First-principles data

We ran DFT-HSE06 on Os on Ga's site in wurtzite GaN in P63mc (charge +3, spin 1, about C3v symmetry, nucleus: Ga with 4 N at 1.93 to 2.00 Å, 5.18 Å from the atom with the most spin) (remark: the isotropic part lacks core polarization) and found that its isotropic hyperfine parameter a(⁶⁹Ga) is -1.74 MHz and its Ga-69 dipolar hyperfine constant A_dip (A∥ = A_iso + 2A_dip) is -0.03 MHz.